crystal, symmetry, theory, remark, net magnetic moment [μB per atom]
MoSiB, "Cmcm, orthorhombic", r2SCAN, -, 0.00
Bi25O38, "P1, triclinic", r²SCAN+rVV10, the magnetic order is undecided, 0.02